DFT (r2SCAN) run on RuCo₂Zr₈ (C2/m) finished: reflectivity at 450 nm = 55 %, reflectivity at 550 nm = 55 %, reflectivity at 633 nm = 57 %, reflectivity at 650 nm = 57 %
DFT (r2SCAN) run on CsCl-type RhMg (Pm3̄m) finished: reflectivity at 450 nm = 50 %, reflectivity at 550 nm = 53 %, reflectivity at 633 nm = 55 %, reflectivity at 650 nm = 56 %
DFT (r2SCAN) run on SnCo₂Sc₂ (Cmmm) finished: reflectivity at 450 nm = 50 %, reflectivity at 550 nm = 52 %, reflectivity at 633 nm = 52 %, reflectivity at 650 nm = 52 %
DFT (r2SCAN) run on In₄CuNi (I4/mcm) finished: reflectivity at 450 nm = 67 %, reflectivity at 550 nm = 65 %, reflectivity at 633 nm = 69 %, reflectivity at 650 nm = 69 %
DFT (r2SCAN) run on Mg2TaRh5B2 (P4/mbm) finished: reflectivity at 450 nm = 48 %, reflectivity at 550 nm = 45 %, reflectivity at 633 nm = 46 %, reflectivity at 650 nm = 46 %
DFT (r2SCAN) run on ZrPd6Au (P4/mmm) finished: reflectivity at 450 nm = 62 %, reflectivity at 550 nm = 58 %, reflectivity at 633 nm = 55 %, reflectivity at 650 nm = 55 %
DFT (r2SCAN) run on V₂Ti₃Si₃ (P6₃/mcm) finished: reflectivity at 450 nm = 50 %, reflectivity at 550 nm = 52 %, reflectivity at 633 nm = 58 %, reflectivity at 650 nm = 59 %
DFT (r2SCAN) run on Ni₂BaAs₂ (C2/c) finished: reflectivity at 450 nm = 33 %, reflectivity at 550 nm = 41 %, reflectivity at 633 nm = 50 %, reflectivity at 650 nm = 51 %
DFT (r2SCAN) run on CrTiGeC (P3̄m1) finished: reflectivity at 450 nm = 51 %, reflectivity at 550 nm = 49 %, reflectivity at 633 nm = 50 %, reflectivity at 650 nm = 51 %
DFT (r2SCAN) run on Y₅P₄Se (Immm) finished: reflectivity at 450 nm = 34 %, reflectivity at 550 nm = 32 %, reflectivity at 633 nm = 31 %, reflectivity at 650 nm = 31 %
DFT (r2SCAN) run on Ga₄Pt₅Sr₂ (Fmmm) finished: reflectivity at 450 nm = 49 %, reflectivity at 550 nm = 59 %, reflectivity at 633 nm = 61 %, reflectivity at 650 nm = 62 %
DFT (r2SCAN) run on L12 Pt3Sn (Pm-3m) finished: reflectivity at 450 nm = 59 %, reflectivity at 550 nm = 62 %, reflectivity at 633 nm = 63 %, reflectivity at 650 nm = 63 %
DFT (r2SCAN) run on RhSc₆As₂ (P6̄2m) finished: reflectivity at 450 nm = 34 %, reflectivity at 550 nm = 34 %, reflectivity at 633 nm = 46 %, reflectivity at 650 nm = 47 %
DFT (r2SCAN) run on Nb14AlSn (P4/mmm) finished: reflectivity at 450 nm = 53 %, reflectivity at 550 nm = 58 %, reflectivity at 633 nm = 64 %, reflectivity at 650 nm = 64 %
DFT (r2SCAN) run on Y₄SiS₃ (Pm3̄m) finished: reflectivity at 450 nm = 27 %, reflectivity at 550 nm = 28 %, reflectivity at 633 nm = 32 %, reflectivity at 650 nm = 33 %
DFT (r2SCAN) run on Pd₂CaSb₂ (I4/mmm) finished: reflectivity at 450 nm = 47 %, reflectivity at 550 nm = 44 %, reflectivity at 633 nm = 47 %, reflectivity at 650 nm = 47 %